DFT results

Compound; Symmetry; Method; Remark; top zone-centre optical mode [cm-1]
Ta5Mn4Ir; No. 123; MACE-MPA-0 (machine-learned potential); without LO-TO splitting; 256
Co3Ru4Cu5; P3m1; SevenNet-0 (machine-learned potential); without LO-TO splitting; 274